Task: estimate the PET-MAD-S 1.6 (machine-learned potential) result for MgNa2F4 (I4/mmm, no. 139).
Answer: modulus of rigidity (Hill average) 34.86 GPa, aggregate Young's modulus Y (VRH) 88.01 GPa, C11 132.6 GPa, C12 22.73 GPa, C13 32.21 GPa and C33 116.0 GPa

Task: estimate the PBE+D3(BJ) result for Al3B3N4P2 (P3m1, no. 156) (remark: doubtful: the cell may not be fully relaxed).
Answer: c-axis length 25.73 angstrom and mass per unit volume 1.996 g cm⁻³